When monoclinic CaCuGe₂O₆ [P2₁/c] is calculated with r2SCAN, the conduction-band effective mass is 42.00 m0.